Crystal  Symmetry  System  Method  a [Å]  Lattice parameter b [Å]  c-axis lattice parameter [Å]  Volumetric mass density [g/cm3]  Mean nearest-neighbour distance [Å]  Minimum distance from Fe to its nearest neighbors [Å]
MnFe3Co4  Cm, no. 8  ε_biax = +2.4% in the (001) plane  GGA-PBEsol  4.964  8.083  4.806  8.445  2.396  2.399